Calculated properties

formula & space group & experimental value & functional & shear modulus [GPa] & Young's modulus [GPa] & Poisson ratio & density [g/cm³] & hydrostatic bulk modulus [GPa] & universal anisotropy index \\
\hline
MnNi$_{4}$Au & #216 & - & DFT-r2SCAN & 81.6 & 212 & 0.30 & 10.9 & 178 & 0.07 \\
MgO (magnesium oxide) & #194 & MgO (Fm-3m): Young's modulus 310 GPa (ceramic, typical value); MgO (cubic, Fm-3m): Poisson's ratio 0.18; MgO (periclase (rocksalt), Fm-3m): shear modulus 130.2 GPa (298 K, adiabatic); MgO (periclase, Fm-3m): density 3.58 g/cm³ (298 K), bulk modulus 162 GPa (298 K) & DFT-r2SCAN & 104 & 258 & 0.24 & 3.58 & 165 & 0.97 \\
Sr$_{2}$SnSe$_{3}$ & #71 & - & r²SCAN+rVV10 & 28.2 & 71.1 & 0.26 & 4.99 & 49.3 & 1.5 \\
BaAu$_{2}$Zn$_{2}$ & #139 & - & DFT-r2SCAN & 14.6 & 40.8 & 0.39 & 9.62 & 62.7 & 1.4 \\
V2W2Mo3 & C2/m & - & DFT-r2SCAN & 110 & 289 & 0.32 & 12 & 265 & 0.33 \\
UCoAs2 & P4/nmm & - & DFT-r2SCAN & 65.4 & 162 & 0.24 & 10.2 & 104 & 0.19 \\
TiTaMoO$_{6}$ & #163 & - & r²SCAN+U & 101 & 258 & 0.28 & 6.81 & 185 & 0.61 \\
NbCu3 & Pmmn & - & DFT-r2SCAN & 59.9 & 162 & 0.35 & 8.98 & 180 & 1.5 \\
Y5AsS4 & Immm & - & DFT-r2SCAN & 52.4 & 133 & 0.27 & 4.93 & 95.2 & 1.6 \\
InIrO4 & P21/c & - & DFT-r2SCAN & 85.0 & 224 & 0.32 & 8.74 & 199 & 2.2 \\
Mg$_{4}$Rh$_{2}$AlSi & #187 & - & DFT-r2SCAN & 52.3 & 132 & 0.26 & 4.33 & 86.5 & 0.36 \\
La(CN$_{2}$)F & #11 & - & DFT-r2SCAN & 39.4 & 103 & 0.31 & 4.88 & 85.2 & 1.7 \\
Ca$_{2}$Co$_{2}$As$_{2}$N & #12 & - & DFT-r2SCAN & 41.2 & 104 & 0.26 & 5.09 & 70.5 & 0.94 \\
Sr2Pt2ZnAl & Ibam & - & DFT-r2SCAN & 20.9 & 55.9 & 0.34 & 7.86 & 57.5 & 1.5 \\
Ca$_{3}$Ag$_{2}$Zn$_{7}$ & #166 & - & DFT-r2SCAN & 29.5 & 76.8 & 0.30 & 5.80 & 63.6 & 0.25 \\
Sc8CoPt2 & C2/m & - & DFT-r2SCAN & 34.0 & 89.7 & 0.32 & 6.02 & 81.5 & 0.26 \\
TiMn$_{3}$Ir$_{2}$Al$_{2}$ & #115 & - & DFT-r2SCAN & 53.2 & 143 & 0.35 & 9.57 & 154 & 15 \\
LaMgCo2Ge2 & P4mm & - & DFT-r2SCAN & 39.5 & 101 & 0.28 & 6.36 & 77.3 & 0.64 \\
Co$_{3}$FeS$_{4}$ & #215 & - & DFT-r2SCAN & 29.6 & 72.7 & 0.23 & 4.13 & 44.8 & 0.16 \\
Nd$_{5}$Ni$_{6}$In$_{11}$ & #65 & - & DFT-r2SCAN & 44.2 & 113 & 0.28 & 8.30 & 84.8 & 0.04 \\
MgTi$_{4}$Zn$_{5}$ & #123 & - & DFT-r2SCAN & 62.4 & 155 & 0.24 & 5.76 & 101 & 1.2 \\
orthorhombic perovskite terbium cobaltite & - & - & r²SCAN+U & 110 & 282 & 0.29 & 8.57 & 220 & 0.40 \\
potassium graphite (KC$_{8}$) & - & - & DFT-r2SCAN & 78.6 & 191 & 0.21 & 1.99 & 46.0 & 58 \\
Rh$_{3}$ZnIn$_{2}$ & #123 & - & DFT-r2SCAN & 79.3 & 208 & 0.31 & 10.9 & 180 & 0.22 \\